We ran LAK on r2SCAN geometries on an O atom (bonded to 3 In and 1 Ga; 2.77 Å from the defect) at an O vacancy (charge 0; the missing O was bonded to 4 In; nearest metals In at 1.8 Å, In at 2.2 Å, In at 2.3 Å, In at 2.4 Å and Ga at 3.6 Å) in amorphous In-Ga-O with In:Ga = 3:1 (remark: such values missed their lab check; a learned potential made the glass) and found that its quadrupole coupling C_Q of ¹⁷O is -2.91 MHz.
When an O atom (bonded to 2 Ga and 2 Zn at 1.88 to 2.23 Å) in a-In–Ga–Zn–O with cation ratio In:Ga:Zn = 2:1:1 (defect-free, quenched sample 1) is calculated with r2SCAN with semicore states (remark: such values missed their lab check; a learned potential made the glass), the quadrupole coupling C_Q of ¹⁷O is 1.77 MHz.
We ran r²SCAN on an O atom (bonded to 2 In and 1 Ga at 1.82 to 2.11 Å) in amorphous In-Ga-Zn oxide (In:Ga:Zn = 2:2:1) (defect-free, quenched sample 3) (remark: such values missed their lab check; a learned potential made the glass) and found that its quadrupole coupling C_Q of ¹⁷O is 5.09 MHz and its field-gradient asymmetry η is 0.27.
We ran LAK on r2SCAN geometries on an O atom (bonded to 3 Ga; 2.53 Å from the defect) at an O vacancy holding two H (charge 0; as two H on metals; the missing O was bonded to 3 Ga; nearest metals Ga at 2.0 Å, Ga at 2.0 Å, Ga at 2.5 Å, Ga at 3.2 Å and Ga at 3.6 Å) in amorphous In-Ga oxide (In:Ga = 1:5) (remark: such values missed their lab check; a learned potential made the glass) and found that its quadrupole coupling C_Q of ¹⁷O is 4.98 MHz.
When an O atom (bonded to 2 In and 2 Ga at 1.82 to 2.62 Å) in amorphous InGaZnO4 (cooled at 270 K/ps) (defect-free, quenched sample 2) is calculated with r²SCAN (remark: such values missed their lab check; a learned potential made the glass), the quadrupole coupling C_Q of ¹⁷O is 4.40 MHz and the field-gradient asymmetry η is 0.27.
When an O atom (bonded to 2 In and 1 Zn; 2.47 Å from the defect) at interstitial H (charge -1; as H on metal; nearest metals Zn at 1.7 Å, In at 1.8 Å, Zn at 3.0 Å, In at 3.2 Å and In at 3.3 Å) in amorphous In-Zn-O with In:Zn = 2:1 is calculated with LAK on r2SCAN geometries (remark: such values missed their lab check; a learned potential made the glass; usually not the lowest form at this charge), the quadrupole coupling C_Q of ¹⁷O is 3.18 MHz.
When an O atom (bonded to 2 In and 2 Ga; 3.59 Å from the defect) at interstitial H (charge -1; as a hydroxyl; nearest metals Zn at 2.5 Å, Ga at 2.6 Å, In at 2.8 Å, In at 2.9 Å and In at 3.0 Å) in amorphous In-Ga-Zn oxide (In:Ga:Zn = 2:3:1) is calculated with LAK on r2SCAN geometries (remark: such values missed their lab check; a learned potential made the glass; metals trap two of the electrons, and in HSE06 such forms are almost never as stable as charge +1; includes a lasting rearrangement of the glass; the sign means little, as η is near 1), the quadrupole coupling C_Q of ¹⁷O is -2.97 MHz.
When an O atom (bonded to 4 Zn at 1.87 to 2.17 Å) in amorphous In-Zn-O with In:Zn = 1:3 (defect-free, quenched sample 3) is calculated with r²SCAN (remark: such values missed their lab check; a learned potential made the glass), the quadrupole coupling C_Q of ¹⁷O is 1.89 MHz and the field-gradient asymmetry η is 0.27.
We ran r²SCAN on an O atom (bonded to 1 In and 2 Zn at 1.90 to 2.14 Å) in a-In–Ga–Zn–O with cation ratio In:Ga:Zn = 1:1:2 (defect-free, quenched sample 5) (remark: such values missed their lab check; a learned potential made the glass) and found that its quadrupole coupling C_Q of ¹⁷O is 3.78 MHz and its field-gradient asymmetry η is 0.49.
When an O atom (bonded to 2 In and 2 Zn at 2.07 to 2.19 Å) in a-In–Ga–Zn–O with cation ratio In:Ga:Zn = 5:1:6 (defect-free, quenched sample 2) is calculated with r²SCAN (remark: such values missed their lab check; a learned potential made the glass), the quadrupole coupling C_Q of ¹⁷O is -3.54 MHz and the field-gradient asymmetry η is 0.31.
We ran r²SCAN on an O atom (neighbours Ga at 1.86 Å (which has 4 O), Zn at 1.99 Å (4 O), In at 2.20 Å (6 O), In at 2.22 Å (5 O); 3.96 Å from the defect) at an O vacancy holding one H (charge +1; as H on metal; the missing O was bonded to 3 In and 1 Zn; nearest metals In at 2.0 Å, In at 2.2 Å, Zn at 2.2 Å, In at 2.7 Å and In at 3.5 Å) in amorphous In-Ga-Zn oxide (In:Ga:Zn = 5:1:3) (remark: such values missed their lab check; a learned potential made the glass) and found that its quadrupole coupling C_Q of ¹⁷O is -3.19 MHz and its field-gradient asymmetry η is 0.23.
We ran HSE06 on r2SCAN geometries on an O atom (bonded to 3 In; 2.41 Å from the defect) at an O vacancy (charge +2; the missing O was bonded to 4 In; nearest metals In at 2.1 Å, In at 2.2 Å, In at 2.3 Å, In at 2.7 Å and In at 3.5 Å) in In₂O₃ (amorphous) (remark: such values missed their lab check; a learned potential made the glass; the structure isn't a minimum in HSE06; includes a lasting rearrangement of the glass) and found that its quadrupole coupling C_Q of ¹⁷O is 5.28 MHz.
When an O atom (bonded to 2 Ga and 1 Zn at 1.82 to 1.96 Å) in a-In–Ga–Zn–O with cation ratio In:Ga:Zn = 4:2:3 (defect-free, quenched sample 4) is calculated with r2SCAN with semicore states (remark: such values missed their lab check; a learned potential made the glass), the quadrupole coupling C_Q of ¹⁷O is 4.85 MHz.
We ran r²SCAN on an O atom (bonded to 1 In and 2 Ga at 1.81 to 2.32 Å) in amorphous In-Ga-O with In:Ga = 1:1 (defect-free, quenched sample 2) (remark: such values missed their lab check; a learned potential made the glass) and found that its quadrupole coupling C_Q of ¹⁷O is -3.85 MHz and its field-gradient asymmetry η is 0.79.
We ran HSE06 on r2SCAN geometries on an O atom (bonded to 3 In; 2.91 Å from the defect) at an O vacancy (charge +2; the missing O was bonded to 4 In; nearest metals In at 2.3 Å, In at 2.5 Å, In at 2.6 Å, In at 2.7 Å and Zn at 3.2 Å) in amorphous In-Zn-O with In:Zn = 5:1 (remark: such values missed their lab check; a learned potential made the glass) and found that its quadrupole coupling C_Q of ¹⁷O is 4.72 MHz.
When an O atom (bonded to 4 In at 2.08 to 2.52 Å) in a-In–Ga–Zn–O with cation ratio In:Ga:Zn = 4:1:1 (defect-free, quenched sample 2) is calculated with r²SCAN (remark: such values missed their lab check; a learned potential made the glass), the quadrupole coupling C_Q of ¹⁷O is 3.14 MHz and the field-gradient asymmetry η is 0.41.
We ran LAK on r2SCAN geometries on an O atom (bonded to 2 In, 1 Ga and 1 Zn; 2.43 Å from the defect) at interstitial H (charge -1; as H on metal; nearest metals In at 1.9 Å, In at 1.9 Å, In at 2.4 Å, Zn at 2.7 Å and In at 3.0 Å) in a-In–Ga–Zn–O with cation ratio In:Ga:Zn = 10:1:1 (remark: such values missed their lab check; a learned potential made the glass; usually not the lowest form at this charge) and found that its quadrupole coupling C_Q of ¹⁷O is 2.13 MHz.
We ran LAK on r2SCAN geometries on an O atom (bonded to 2 Ga and 1 Zn at 1.77 to 1.91 Å) in amorphous In-Ga-Zn oxide (In:Ga:Zn = 1:3:6) (defect-free, quenched sample 4) (remark: such values missed their lab check; a learned potential made the glass) and found that its quadrupole coupling C_Q of ¹⁷O is 4.57 MHz.
When an O atom (neighbours Ga at 1.77 Å (which has 3 O), Zn at 1.96 Å (4 O), Zn at 2.02 Å (4 O); 1.86 Å from the defect) at an O vacancy (charge +2; the missing O was bonded to 1 Ga and 2 Zn; nearest metals Zn at 2.0 Å, Ga at 2.0 Å, Zn at 2.5 Å, Zn at 3.2 Å and Ga at 3.2 Å) in amorphous Ga-Zn-O with Ga:Zn = 1:5 is calculated with r²SCAN (remark: such values missed their lab check; a learned potential made the glass), the quadrupole coupling C_Q of ¹⁷O is 5.10 MHz and the field-gradient asymmetry η is 0.49.
When an O atom (bonded to 1 Ga and 3 Zn; 2.70 Å from the defect) at interstitial H (charge -1; as a hydroxyl; nearest metals Zn at 2.3 Å, Zn at 2.4 Å, Ga at 2.5 Å, In at 2.7 Å and In at 3.0 Å) in amorphous In-Ga-Zn oxide (In:Ga:Zn = 1:2:1) is calculated with LAK on r2SCAN geometries (remark: such values missed their lab check; a learned potential made the glass; metals trap two of the electrons, and in HSE06 such forms are almost never as stable as charge +1), the quadrupole coupling C_Q of ¹⁷O is 1.79 MHz.
We ran LAK on r2SCAN geometries on an O atom (bonded to 4 Zn; 3.28 Å from the defect) at an O vacancy holding one H (charge +1; as H on metal; the missing O was bonded to 4 Zn; nearest metals Zn at 1.9 Å, Zn at 2.0 Å, Zn at 2.0 Å, Zn at 2.8 Å and Zn at 3.1 Å) in amorphous In-Zn-O with In:Zn = 1:5 (remark: such values missed their lab check; a learned potential made the glass) and found that its quadrupole coupling C_Q of ¹⁷O is 1.75 MHz.
When an O atom (bonded to 2 In and 1 Zn at 1.89 to 2.12 Å) in a-In–Ga–Zn–O with cation ratio In:Ga:Zn = 3:1:2 (defect-free, quenched sample 2) is calculated with HSE06 on r2SCAN geometries (remark: such values missed their lab check; a learned potential made the glass), the quadrupole coupling C_Q of ¹⁷O is 4.22 MHz.
We ran r²SCAN on an O atom (bonded to 2 In and 1 Ga; to 2 In, 1 Ga and 1 Zn without the defect; 2.61 Å from the defect) at an O vacancy (charge 0; the missing O was bonded to 1 In, 1 Ga and 1 Zn; nearest metals Zn at 1.7 Å, In at 1.8 Å, Ga at 2.4 Å, Zn at 2.9 Å and In at 3.2 Å) in a-In–Ga–Zn–O with cation ratio In:Ga:Zn = 2:1:2 (remark: such values missed their lab check; a learned potential made the glass) and found that its quadrupole coupling C_Q of ¹⁷O is 2.49 MHz and its field-gradient asymmetry η is 0.77.
When an O atom (bonded to 2 In and 1 Ga at 1.88 to 2.16 Å) in amorphous In-Ga-Zn oxide (In:Ga:Zn = 3:1:1) (defect-free, quenched sample 4) is calculated with LAK on r2SCAN geometries (remark: such values missed their lab check; a learned potential made the glass), the quadrupole coupling C_Q of ¹⁷O is -3.61 MHz.